| formula | case | functional | remark | result |
|---|---|---|---|---|
| Si(111) covered by 1 ML H (one per top Si atom) | etch step (*Si)2SiCl2 → the surface without it + SiCl2(g) (SiCl2 leaving; once the site has reacted with 1 HCl), 1.15 nm² surface cell | RPBE//r2SCAN+rVV10 | r2SCAN+rVV10 missed its lab check on desorption | overall reaction energy to the desorbed products 1.73 eV; product desorption energy -0.10 eV |
| CHCHCHCHC* dissociation to CCHCHCHC* + H* on the (110) face of the γ phase of TiAl, Al-terminated | - | rev-vdW-DF2 | not checked against measurements | ΔE_rxn (species adsorbed separately) -0.49 eV |
| the reaction Ru(PhEt)(chd)* → Ru(cyclo[CH2CHCHCHCHCH])(PhEt)* + H* on Ru(0001) | PhEt: ethylbenzene, chd: 1,3-cyclohexadiene | rev-vdW-DF2 | this method puts whole depositions too far uphill | ΔE_rxn (species adsorbed separately) -2.20 eV |
| the reaction CH3CHCH* → CH3CCH* + H* on Co/Si-terminated CoSi2(110) | - | rev-vdW-DF2 | not checked against measurements | ΔE_rxn (species adsorbed separately) 0.15 eV |
| reaction AlH(acac)* → Al(acac)* + H* on Al/Rh-terminated RhAl(110) | acac: acetylacetonate | rev-vdW-DF2 | this method puts whole depositions too far uphill | ΔE_rxn (species adsorbed separately) -0.04 eV |
| the reaction CH3CH(CH3)NC(CH3)(O)NCH(CH3)CH3* → iPr-amd* + O* on Co(0001) | iPr-amd: N,N'-diisopropylacetamidinate | optB88-vdW//rev-vdW-DF2 | not checked against measurements | ΔE_rxn (species adsorbed separately) -1.55 eV |
| surface reaction Mo(OH)Cl4_ads → MoCl4_ads + OH_ads over Mo(111) | - | RPBE//rev-vdW-DF2 | this method puts whole depositions too far uphill | ΔE_rxn (species adsorbed separately) -0.06 eV |
| reaction TiCp2* → Ti(cyclo[CCHCHCHCH])(Cp)* + H* on N/Ti-terminated TiN(100) | - | RPBE//rev-vdW-DF2 | this method puts whole depositions too far uphill | ΔE_rxn (species adsorbed separately) 0.14 eV |
| reaction of adsorbed MoO2Cl2 with adsorbed Si to form adsorbed MoO2Cl and adsorbed SiCl on the Si-terminated (112) surface of MoSi2 in the tetragonal structure | - | RPBE//rev-vdW-DF2 | this method puts whole depositions too far uphill; the surface itself rearranges | ΔE_rxn (species adsorbed separately) -0.73 eV |
| detachment of acac from BH2 in BH2OC(CH3)(CHC(CH3)(O))* on Rh(111), with both fragments remaining adsorbed | acac: acetylacetonate | RPBE//rev-vdW-DF2 | not checked against measurements | ΔE_rxn (species adsorbed separately) -0.02 eV |
| surface reaction SiHOH_ads → OH_ads + SiH_ads over W(110) | - | RPBE//rev-vdW-DF2 | not checked against measurements | ΔE_rxn (species adsorbed separately) 0.05 eV |
| H-transfer step from adsorbed CH3 to the Pt(111) surface, CH3* → CH2* + H* | - | RPBE//rev-vdW-DF2 | not checked against measurements | ΔE_rxn (species adsorbed separately) 0.28 eV |
| *Mo(NH3)F → *MoF + *NH3 on β-Mo2N(001) (Mo/N-terminated) | - | optB88-vdW//rev-vdW-DF2 | this method puts whole depositions too far uphill; the program warned about an electronic state | ΔE_rxn (species adsorbed separately) -0.39 eV |
| BF* + H* → HF* + B* on Ir(111) | - | optB88-vdW//rev-vdW-DF2 | not checked against measurements | ΔE_rxn (species adsorbed separately) 2.25 eV |
| amorphous Ta2O5 with 4.7 OH per nm² | reaction O-[C3H9Si]* + Hf(NMe2)4 → O-Hf(NMe2)3* + [C3H9Si]NMe2 (Hf(NMe2)4 = tetrakis(dimethylamido)hafnium) at a full inhibitor layer of (dimethylamino)trimethylsilane (bound by SiMe3(NMe2) + H* → SiC3H9* + C2H7N; 3.9 per nm²), less one molecule per cell,, 1.27 nm² cell | ωB97M-V//r2SCAN+rVV10 | not checked against measurements; one patch of a glass that a learned potential made; the slab has a lower form | reaction energy from the separated reactants to the adsorbed products -0.38 eV; E(separated products) − E(separated reactants) -0.49 eV |
| Cl-transfer step from adsorbed BH2Cl to the Cu(111) surface, BH2Cl* → BH2* + Cl* | - | rev-vdW-DF2 | not checked against measurements | ΔE_rxn (species adsorbed separately) 0.09 eV |
| otherwise H-terminated Ge(001)-(2×1) | reaction SiH2Cl* → SiH* + HCl(g) (elimination from an adsorbed fragment; the group's Cl leaves with one of its own H atoms) at the two atoms of one dimer (Ge-SiH2Cl and Ge-H), 2.56 nm² surface cell | HSE06-D3(BJ)//r2SCAN+rVV10 | not checked against measurements | reaction energy with products at infinite separation 2.71 eV; ΔE(ads. products), pre-desorption reaction energy 2.39 eV; desorption energy of the gaseous product 0.33 eV |
| a-Si3N4 with an areal density of 4.3 per nm² for NH2 and 4.3 per nm² for NH | reaction N-H* + SiH2I2 → N-SiH2I* + HI, 1.16 nm² supercell | optB88-vdW//r2SCAN+rVV10 | not checked against measurements; its edge-sharing tetrahedra may be unusually reactive; one patch of a glass that a learned potential made; the adsorbed by-product has given its proton to another atom; the slab has a lower form | reaction energy from the separated reactants to the adsorbed products -1.52 eV; desorption energy of the gaseous by-product 1.15 eV |
| H-transfer step from adsorbed CH3CH(CH3)NCHCNC(CH3)CH3 to the Ni(111) surface, CH3CH(CH3)NCHCNC(CH3)CH3* → CH3CH(CH3)NCHCNC(CH2)CH3* + H* | - | optB88-vdW//rev-vdW-DF2 | not checked against measurements | ΔE_rxn (species adsorbed separately) 0.20 eV |
| splitting of Al(CH3)2BrCl* into Al(CH3)BrCl* and CH3* on the Al3Ti(110) surface with aluminum as the outermost layer | - | optB88-vdW//rev-vdW-DF2 | this method puts whole depositions too far uphill | ΔE_rxn (species adsorbed separately) -0.22 eV |
| SiBr2I(ads) → SiBr2(ads) + I(ads) on Si-terminated C54-phase TiSi2(111) | - | optB88-vdW//rev-vdW-DF2 | not checked against measurements | ΔE_rxn (species adsorbed separately) -0.14 eV |
| hydrogenated amorphous silicon carbonitride (SiCN:H) with 39% H (modelled as Si36N22C28H54) | reaction Si-C + NH3 → Si-NH2 + H-C of one molecule with one Si-C bond, at one 1.85 Å bond picked as typical, with the attacked Si bonded to 1 H, 1 N and 2 C, and the leaving C to 1 H and 3 Si at angles of 106°, 110° and 116° to the bond | PBE0-D3(BJ) on r2SCAN+rVV10 geometries | the same calculation in r2SCAN+rVV10 missed its lab check on reaction energies; the glass is a bond-switching model | ΔE_r with respect to the isolated gas molecule and the empty glass host (exothermic if < 0) 1.07 eV |
| methylated amorphous SiO2 (a model of SiOCH), with 2.8 Si-CH3 and 1.4 OH per nm² | reaction O-H* + BuCCH → O-(BuCCH·H)* (BuCCH = 1-hexyne), 1.45 nm² cell | ωB97M-V//r2SCAN+rVV10 | not checked against measurements; one patch of a glass that a learned potential made; the slab may have a lower form | reaction energy from the separated reactants to the adsorbed products -1.77 eV |
| otherwise H-passivated Si(001)-2×1 surface with rebonded SB steps | reaction CH3* + H* → CH4(g) (recombinative desorption) at two neighbouring rebonded atoms at a step's foot (Ge-CH3 and Ge-H), 4.73 nm² surface cell | RPBE//r2SCAN+rVV10 | not checked against measurements; a state with two lone dangling bonds may have a lower, spin-polarized form | reaction energy with products at infinite separation 0.86 eV; ΔE(ads. products), pre-desorption reaction energy 0.94 eV; desorption energy of the gaseous product -0.08 eV |